| Crystal | Symmetry | Method | Remark | Result |
|---|---|---|---|---|
| CsPmMnBr6 | P312 | r²SCAN+U+rVV10 shifted to the HSE06 gap | 4f levels left out | photon energy at which the direct absorption coefficient reaches 1 μm⁻¹ 4.81 eV; calculated blueshift of the absorption onset from the bandgap 0.15 eV; photon energy at which the direct absorption coefficient reaches 10 μm⁻¹ 5.55 eV; linear absorption coefficient (direct transitions, 589 nm) 0.00 per μm; maximum theoretical PV efficiency for a 0.5-micrometer-thick absorber (direct absorption only) 0.0 % |
| Mn2GaCrO6 | P1 | r²SCAN+U shifted to the HSE06 gap | - | calculated blueshift of the absorption onset from the bandgap 0.02 eV; photon energy at which the direct absorption coefficient reaches 10 μm⁻¹ 2.68 eV; linear absorption coefficient (direct transitions, 589 nm) 0.00 per μm; maximum theoretical PV efficiency for a 0.5-micrometer-thick absorber (direct absorption only) 10.7 % |
| AuSO4 | Pbca | r²SCAN+rVV10 | - | bulk modulus B 25 GPa |
| LiBaSbS3 | Pbam | r2SCAN | - | bandgap (r2SCAN, SOC not included) 2.24 eV |
| Cu8Au | I4/mmm | r2SCAN | - | total DOS at the Fermi energy calculated with SOC 0.29 per eV per atom |
| Rb2VI5Br | Fmm2 | r²SCAN+U+rVV10 | - | mean atoms-in-molecules (AIM) basin volume for Rb 29.6 Å³; mean atoms-in-molecules (AIM) basin volume for V 11.0 Å³; mean atoms-in-molecules (AIM) basin volume for I 46.1 Å³; mean atoms-in-molecules (AIM) basin volume for Br 37.6 Å³ |
| Fe3NiIr2 | Cmmm | r2SCAN | - | total DOS at the Fermi energy calculated with SOC 0.53 per eV per atom; E_coh (SOC) 5.32 eV atom⁻¹ |
| La2NiGa | P21/m | r2SCAN | - | density of states at the Fermi energy 0.85 per eV per atom |